We ran optB88-vdW//rev-vdW-DF2 on SiH₄* → SiH₃* + H* on Mo(110) precovered with 1.7 (CH₃)₃CN/nm² (1.75 nm² of surface per periodic cell) (remark: the same calculation in rev-vdW-DF2 missed its lab check on clean surfaces' barriers; an adsorbed state may be short-lived; it may split as it lands; no saddle was found on the path) and found that its maximum energy along the proposed reaction path, relative to the adsorbed reactant is 0.00 eV.